First-principles data

According to MACE-MPA-0 (machine-learned potential), ordered FeHg₀.₅Cd₀.₅ (Fm3̄m, cubic) (remark: not the ground state; without LO-TO splitting) has a maximum zone-center phonon frequency (no LO-TO splitting) of 172 cm⁻¹.